Computed values

With RPBE//rev-vdW-DF2, we obtain for the AlHI–H bond-breaking step AlH2I* → AlHI* + H* on Al-terminated D023-ZrAl3(110) (remark: this method puts whole depositions too far uphill) a ΔrE for separately adsorbed species of 0.16 eV.
With optB88-vdW//rev-vdW-DF2, we obtain for HCHO(ads) → HCO(ads) + H(ads) on chd-precovered (1.9 nm⁻²) Ru(0001) (1.59 nm² cell, chd: 1,3-cyclohexadiene) (remark: not checked against measurements; an adsorbed state may be short-lived) a ΔrE for separately adsorbed species of -0.23 eV.
Calculations on CHCHNH* → CHCHN* + H* on Co/Si-terminated CoSi2(110) with optB88-vdW//rev-vdW-DF2 (remark: not checked against measurements) yield a ΔrE for separately adsorbed species of 0.24 eV.
With optB88-vdW//rev-vdW-DF2, we obtain for the elementary step Hf(NH2)Br2* → HfBr2* + NH2* on HfN(100) with mixed Hf/N termination (remark: this method puts whole depositions too far uphill) a ΔrE for separately adsorbed species of 0.48 eV.
With rev-vdW-DF2, we obtain for the elementary step ZrF2* → ZrF* + F* on the Si-terminated ZrSi2(021) surface, axes c < a < b (remark: this method puts whole depositions too far uphill) a ΔrE for separately adsorbed species of 0.24 eV.
With r2SCAN+rVV10, we obtain for the etch step *HfCl2 + HCl(g) → *HfCl2-Cl + H (on 1 O), where Cl is shared with Hf (HCl splitting its H-Cl bond; once the site has reacted with 2 HCl) on clean monoclinic HfO2(001) surface (1.06 nm² cell) (remark: not checked against measurements; the surface is metastable, as it has a lower form) a ΔE_rxn (separated reactants → product) of -1.06 eV.
With PBE0-D3(BJ) on r2SCAN+rVV10 geometries, we obtain for the reaction Ta-O + HCl → Ta-Cl + H-O of one molecule with one Ta-O bond in amorphous phase of Ta2O5 (at one 1.87 Å bond picked as typical, with the attacked Ta bonded to 6 O, and the leaving O to 2 Ta at an angle of 135° to the bond) (remark: the same calculation in r2SCAN+rVV10 missed its lab check on reaction energies; a learned potential made the glass; other bonds change too; the search is unsure in glasses with a metal; the molecule splits at another bond first; the attacked bond doesn't fully break) an overall reaction energy from the free gas molecule and guest-free glass to the product (negative if downhill) of 0.99 eV.
With rev-vdW-DF2//r2SCAN+rVV10, we obtain for the etch step (*Ge)2(*GeF)SiF → the surface without it + SiF2(g) (SiF2 leaving, with its neighbour's F) on Si0.5Ge0.5(100)-(2×1), with one F on each dimer atom (at a site where one Si atom starts bonded to F at 1.59, Ge at 2.38, Ge at 2.39, Ge at 2.46 Å, 1.22 nm² cell) (remark: r2SCAN+rVV10 missed its lab check on desorption; for the first to leave a perfect terrace; one random arrangement of the alloy) a reaction energy to the separated products of 2.05 eV.
Calculations on CH2N* → CH2* + N* on Si/Ti-terminated Ti5Si3(0001) with optB88-vdW//rev-vdW-DF2 (remark: not checked against measurements; the program warned about an electronic state; an adsorbed atom has sunk below the surface) yield a ΔrE for separately adsorbed species of -2.86 eV.
Calculations on the reaction N2H4* → NH2NH* + H* on Rh(111) precovered with 1.3 hfac per nm² (1.57 nm² cell, hfac: hexafluoroacetylacetonate) with rev-vdW-DF2 (remark: not checked against measurements) yield a ΔrE for separately adsorbed species of -0.12 eV.
Calculations on SiF2I2* dissociation to SiF2I* + I* over the hexagonal MoSi2(10-11) surface with Si termination with r2SCAN+rVV10//rev-vdW-DF2 (remark: not checked against measurements; the surface itself rearranges) yield a ΔrE for separately adsorbed species of -1.56 eV.
Calculations on the reaction AlF2* → AlF* + F* on Al/Ru-terminated RuAl(110) with rev-vdW-DF2 (remark: this method puts whole depositions too far uphill) yield a ΔrE for separately adsorbed species of 0.42 eV.
Calculations on the decomposition step of surface-bound cyclic CCHCH2CHCCHCH2CH to cyclic CCCH2CHCCHCH2CH plus adsorbed H on Pt(111) with optB88-vdW//rev-vdW-DF2 (remark: not checked against measurements) yield a ΔrE for separately adsorbed species of 0.33 eV.
With r2SCAN+rVV10//rev-vdW-DF2, we obtain for Si2H6(ads) → SiH3SiH2(ads) + H(ads) on Ir(211) at a F precoverage of 12.8 nm⁻² (1.09 nm² cell) (remark: not checked against measurements; the layer rearranges into a higher form than its reference, and a lower one may exist; a pose with a barely broken bond is lower; an adsorbed state may be short-lived; it may split as it lands; an adsorbate has partly split) a ΔrE for separately adsorbed species of -1.75 eV.
With rev-vdW-DF2 on r2SCAN+rVV10 geometries, we obtain for the reaction Si-N + H2 → Si-H + H-N of one molecule with one Si-N bond in amorphous phase of Si4O5N2 (at one 1.71 Å bond picked as typical, with the attacked Si bonded to 1 O and 3 N, and the leaving N to 3 Si at angles of 113° and 119° to the bond) (remark: the same calculation in r2SCAN+rVV10 missed its lab check on reaction energies; a learned potential made the glass; the attacked bond doesn't fully break) an overall reaction energy from the free gas molecule and guest-free glass to the product (negative if downhill) of 1.85 eV.
Calculations on the reaction O-H* + O-Ga(NMe2)2* → (O)2Ga(NMe2)* + HNMe2 (later ligand exchange; following O-H* + Ga(NMe2)3 → O-Ga(NMe2)2* + HNMe2; the grafted Ga is bonded to one O and one OH of the surface) on hydroxyl-terminated β-Ga2O3(010), 5.8 terminal OH and 5.8 bridging OH per nm² (1.37 nm² cell) with RPBE//r2SCAN+rVV10 (remark: not checked against measurements; other bonds change too) yield a reaction energy to the separated products of -0.57 eV, a pre-desorption reaction energy (to adsorbed products) of -0.14 eV and a desorption energy of the gaseous product of -0.43 eV.